First-principles data

| formula | space group | system | theory | remark | result |
|---|---|---|---|---|---|
| chlorine-covered germanium (001) 2×1 surface | - | reaction H2(g) + Cl* → H* + HCl(g) (exchange with a surface group; the two bonds swap partners) at a surface Ge atom, 2.56 nm² supercell | r2SCAN+rVV10 | not checked against measurements | activation barrier (from the adsorbed state) 1.69 eV; transition-state energy (relative to the separated reactants) 1.66 eV; reverse barrier (from the adsorbed products) 1.24 eV |
| isolated Ni adatom on Ag(111) | - | - | transition-state theory on r2SCAN+rVV10 | this method missed its lab check on barriers; only a scale, as the barrier is under 3 kT | rate per path of hopping in the easiest direction (25 °C) 1.2e+11 s⁻¹; rate per path of hopping in the easiest direction (100 °C) 2.1e+11 s⁻¹; rate per path of hopping in the easiest direction (250 °C) 4e+11 s⁻¹; rate per path of hopping in the easiest direction (400 °C) 5.8e+11 s⁻¹ |
| HfO2 on SiO2/Si(001) | - | Si atom (bonded to 1 H at 1.53 Å, 1 O at 1.70 Å and 3 Si at 2.43 to 2.53 Å; bonded to the added H; 0.2 Å into the Si from the Si/SiO2 interface at the channel's upper face) at interstitial H (charge -1; 0.9 Å into the amorphous SiO2 from the Si/SiO2 interface at the channel's upper face) in a stack | HSE06 ΔSCF | atoms' shifts narrowly missed their lab check; one small model of the interface; the frozen core made Si's shifts 12% too large in test molecules | core-level Si 2p binding-energy shift (relative to the same atom without the defect) -0.75 eV |
| Y2Ni12P7 | P-6 | r2SCAN-optimized geometry | HSE06 | - | ballistic conductance per area (across the (0001) plane) 0.439 ×10¹⁵ S/m²; ballistic conductance per area (across the (10-10) plane) 0.180 ×10¹⁵ S/m²; ballistic conductance per area (across the (11-20) plane) 0.181 ×10¹⁵ S/m²; ballistic conductance per area (across the (10-11) plane) 0.412 ×10¹⁵ S/m² |
| monoclinic zirconium dioxide | P21/c | Fe dopant on a Zr site (Fe_Zr), charge +2, spin 3, about C1 symmetry, nucleus: Zr with 7 O at 2.04 to 2.28 Å, 3.13 Å from the atom with the most spin | HSE06 | not checked against measurements | quadrupole coupling eQVzz/h of ⁹¹Zr -22.2 MHz; field-gradient asymmetry η 0.31 |
| TaCl5 + HCOOH → Ta(HCOO)Cl4 + HCl (gas-phase protonolysis) | - | - | ωB97M-V//ωB97X-D3(BJ) | this method missed its lab check on activation energies | activation enthalpy at 298 K (from separated reactants, singlet path) -6.7 kJ/mol |
| bare Ru(0001) | - | (benzene)(1,3-cyclohexadiene)ruthenium adsorbed, 1.01 nm² cell | transition-state theory on r2SCAN+rVV10 | crowded by its periodic images; the adsorbed molecule has a nearly broken bond | Arrhenius activation energy of molecular desorption (250 °C) 4.10 eV; log10 of the prefactor of molecular desorption in s⁻¹ (250 °C) 19.8; log10 of the rate constant of molecular desorption in s⁻¹ (150 °C) -29.0; log10 of the rate constant of molecular desorption in s⁻¹ (250 °C) -19.7; log10 of the rate constant of molecular desorption in s⁻¹ (350 °C) -13.3; log10 of the rate constant of molecular desorption in s⁻¹ (450 °C) -8.8 |
| α-cristobalite SiO2(101) with 4.9 F per nm² | - | band of the Si-F stretch of F bonded to Si (mixed with the motion of the slab's own bonds; 8 modes per cell), 1.6 nm² surface cell | r2SCAN+rVV10 | not checked against measurements | infrared intensity (per cell, field normal to the surface) 580 km/mol |
| a-SiCN:H with 39 at.% H (modeled as Si36N22C28H54) | - | one H2 molecule, lowest-energy solute site in one amorphous cell, centred 2.2 Å from the nearest atom of the solute-free host, minimum solute–host separation r(H–H) = 2.17 Å | rev-vdW-DF2 on r2SCAN+rVV10 geometries | not checked against measurements; the glass is a bond-switching model | solution energy (from the free gas, negative if bound) -0.13 eV |
| nickel monoaluminide | Pm-3m | free-standing [110] nanowire (d = 1.46 nm), longitudinal transport at 300 K, one 58-atom Al29Ni29 unit per period, from projections onto atom-centered spheres | r2SCAN | a slightly lower magnetic state may exist | share of the ballistic conductance (on the undercoordinated atoms) 62.0 % |
| HZO | P21 | Ti dopant on a Hf site (Ti_Hf), ordered phase of the alloy | HSE06 | - | distance from the Ti atom to its nearest neighbour, O (charge -2) 2.15 Å; displacement of the Ti atom from the lattice site (charge -2) 0.06 Å |
| amorphous In-Ga-Zn oxide (In:Ga:Zn = 1:3:2) | - | O atom (bonded to 2 In and 1 Zn; 3.97 Å from the defect) at an O vacancy holding two H (charge +2; as one H on metal and a hydroxyl; the missing O was bonded to 2 In and 1 Ga; nearest metals Ga at 1.9 Å, In at 2.1 Å, In at 2.2 Å, Ga at 3.2 Å and Ga at 3.2 Å) | r2SCAN | such values missed their lab check; a learned potential made the glass | quadrupole coupling C_Q of ¹⁷O 6.01 MHz; field-gradient asymmetry η 0.42 |
| oxidation of the germanium model compound Ge(GeH3)2(OH)–GeH3 at its Ge–Ge bond with AcOOH in water | - | one-step oxidation, [etchant] = 1 M, 3 extra explicit H2O | LC-ωPBE-D3(BJ)/SMD//B3LYP-D4 | this method missed its lab check | Gibbs energy of the reactant complex relative to the separated reactants (25 °C) 14.8 kJ/mol; Gibbs energy of the transition state relative to the separated reactants (3 Ge-O bonds form, Ge-Ge breaks and O-O breaks, 25 °C) 157.0 kJ/mol; Gibbs energy of the product complex relative to the separated reactants (25 °C) -361.0 kJ/mol |
| amorphous InGaZnO4 (cooled at 3 K/ps) | - | Zn atom (bonded to 4 O at 1.91 to 2.12 Å), defect-free, quenched sample 7 | HSE06 on r2SCAN geometries | such values missed their lab check; a learned potential made the glass; the sign means little, as η is near 1 | quadrupole coupling C_Q of ⁶⁷Zn 23.2 MHz |
| organosilicate glass (SiCOH) with CH3/Si = 2/3 (Si27C18O45H54 model) | - | one Ne atom, at the migration bottleneck of one glass model, centred 2.07 Å from the nearest atom before gas insertion, tightest contact 2.48 Å from guest Ne to host H | r2SCAN on r2SCAN+rVV10 geometries | not checked against measurements; the glass is a bond-switching model | barrier to permeation (highest point of the easiest path through the glass, relative to the free gas) 0.04 eV; barrier to diffusion (highest point of the easiest path through the glass, relative to the lowest site) 0.07 eV |
| gallium arsenide | F-43m | compressive loading in the [111] direction, uniaxial stress state | r2SCAN | past the first instability in r2SCAN | strain energy (at 20% compressive strain) 424.8 meV/atom; strain energy (at 22% compressive strain) 504.4 meV/atom; strain energy (at 24% compressive strain) 580.0 meV/atom |
| non-crystalline TiO2 with 4.1 surface OH groups per square nanometer | - | reaction O-H* + Ru(tmm)(CO)3 → O-Ru(CO)3(tmm·H)* (Ru(tmm)(CO)3 = tricarbonyl(trimethylenemethane)ruthenium) at a full inhibitor layer of aniline (bound by aniline + OH* → C6H6N* + H2O; 2.7 per nm²), 1.46 nm² supercell, gas pressure 10 Pa | transition-state theory on rev-vdW-DF2//r2SCAN+rVV10 | not checked against measurements; an unconfirmed saddle; one patch of a glass that a learned potential made; with estimated vibrations | Arrhenius activation energy of the reaction from the adsorbed state (250 °C) 1.55 eV; log10 of the rate constant of the reaction from the adsorbed state in s⁻¹ (250 °C) -2.4; log10 of the reaction probability per collision (250 °C) -13.4 |
| Cl on As's site in free-standing monolayer arsenene (buckled honeycomb) | - | - | HSE06 | - | most stable charge with Fermi level in mid gap 0.00 e; highest stable charge 0.00 e; lowest stable charge -1 e |
| interstitial C at the asymmetric Σ51 (1 -4 0)/(-10 -2 7) GB (48.9°) in bcc Mo | - | site ranked 10 of 123 by stability with a machine-learned interatomic potential (1 = most stable), 0.81 solute atoms/nm² | r2SCAN + Landauer transport | this method missed its lab check on pure metals' clean boundaries; the solute changed the boundary's structure | specific resistance added to the clean boundary's -0.011 fΩ m²; specific resistance 1.01 fΩ m²; mean electron reflection probability (incident from the (1 -4 0) grain) 56.1 %; mean electron reflection probability (incident from the (-10 -2 7) grain) 53.9 %; Landauer conductance per area 0.5459 ×10¹⁵ S/m² |
| 4H-SiC | P63mc | Cu on Si's site, on the hexagonal site of Si, net spin 3 μB at charge 0 and 2 μB at charge -1 | DD-r2SCAN | such values missed their lab check | emission width at 0 K (electron capture at charge 0) 0.34 eV; emission width at 0 K (hole capture at charge -1) 0.33 eV |
| MoSi2(10-11) surface reaction MoOCl2* → MoOCl* + Cl* (hexagonal crystal structure, Si-terminated slab) | - | - | rev-vdW-DF2 | this method missed its lab check | activation barrier from the adsorbed reactant 0.91 eV |
| gas-phase dissociation SiMe(OSiH3)⁺ → Si(OSiH3)⁺ + CH3 | - | - | ωB97M-V//ωB97X-D3(BJ) | not checked against measurements | dissociation energy at 0 K 1.36 eV |
| Ti | P63/mmc | Cu on Ti's site at the I2 stacking fault on (0001) | RPBE on r2SCAN geometries | not checked against measurements | segregation energy (on the site nearest the fault plane, negative if bound) -0.121 eV; segregation energy (on the lowest site near the fault, negative if bound) -0.129 eV |
| wurtzite beryllium oxide | - | Ta dopant on a Be site (Ta_Be) | HSE06 | - | zero phonon line (electron capture at charge +2) 5.20 eV; relaxation energy (electron capture at charge +2) 1.17 eV; mean phonon energy (electron capture at charge +2) 107 meV; lower bound on the Huang Rhys factor (electron capture at charge +2) 10.9; classical barrier to nonradiative capture (electron capture at charge +2) 3.45 eV; emission peak if radiative (electron capture at charge +2) 4.03 eV |
| amorphous In2O3 | - | In atom (neighbours O at 2.07, 2.12, 2.17, 2.19 and 2.20 Å; nearest metal In at 3.19 Å; 3.43 Å from the defect) at an O vacancy (charge +1; the missing O was bonded to 4 In; nearest metals In at 2.0 Å, In at 2.2 Å, In at 2.3 Å, In at 2.7 Å and In at 3.4 Å) | LAK on r2SCAN geometries | not checked against measurements; a learned potential made the glass; it may ionize in a larger cell; the isotropic part lacks core polarization; this form is never the stable one in HSE06 | isotropic ¹¹⁵In hyperfine coupling 100 MHz; principal ¹¹⁵In hyperfine value (smallest in size) 99.0 MHz; principal ¹¹⁵In hyperfine value (middle in size) 100 MHz; principal ¹¹⁵In hyperfine value (largest in size) 101 MHz |
| α-aluminum oxide | - | Si dopant on an Al site (Si_Al), defects of charge -1 at 1×10²⁰ cm⁻³, no scattering by free electrons or holes, mean over crystal directions | HSE06 (partly with r2SCAN force constants) + T-matrix and Boltzmann transport | the same calculation in r2SCAN missed its lab check on dopants that give free carriers; the defect's scattering is probably a little low | reduction of the lattice thermal conductivity at 300 K 27 %; added thermal resistivity at 300 K 10 m K/kW |
| elementary step CH3CH(CH3)CH3* + * → CH3CH(CH2)CH3* + H* on Al3Ta(110) with Al termination | - | - | harmonic transition-state theory on RPBE//rev-vdW-DF2 | the reactant is unbound in this method, so this means little | log10 of the forward rate constant in s⁻¹ (200 °C) -5.6; log10 of the forward rate constant in s⁻¹ (300 °C) -2.5; log10 of the forward rate constant in s⁻¹ (400 °C) -0.3 |
| gas-phase reaction Ge(OEt)4 → Ge(OH)(OEt)3 + C2H4 | - | - | ωB97M-V//PBE0-D3(BJ) | not checked against measurements | reaction enthalpy at 298 K 58.1 kJ/mol; Gibbs energy of reaction at 298 K and 1 bar 3 kJ/mol; Gibbs energy of reaction at 500 K and 1 bar -36 kJ/mol; Gibbs energy of reaction at 700 K and 1 bar -75 kJ/mol |
| gaseous PH3 | - | name: phosphine | PBE0-D3(BJ)//ωB97X-D3(BJ) | not checked against measurements | adiabatic ionization energy 9.72 eV |
| LuGe2 | Cmcm | r2SCAN structure, axes c < a < b | r2SCAN + spin-orbit coupling | - | ballistic conductance per area (across the (111) plane) 0.629 ×10¹⁵ S/m² |
| amorphous In-Ga oxide (In:Ga = 1:5) | - | O atom (bonded to 1 In and 3 Ga at 1.93 to 2.11 Å), defect-free, quenched sample 2 | r2SCAN | such values missed their lab check; a learned potential made the glass | quadrupole coupling C_Q of ¹⁷O 1.59 MHz; field-gradient asymmetry η 0.65 |
| transition state of the gas-phase protolysis SiH3N(CH3)2 + N2H4 → SiH2(N(CH3)2)(NHNH2) + H2 | - | S = 0 pathway | ωB97X-D3(BJ) | - | Si-H distance (breaking bond) 1.90 Å; Si-H Mayer bond order (breaking bond) 0.45; H-N distance (breaking bond) 1.22 Å; H-N Mayer bond order (breaking bond) 0.47; Si-N distance (forming bond) 1.87 Å; Si-N Mayer bond order (forming bond) 0.77 |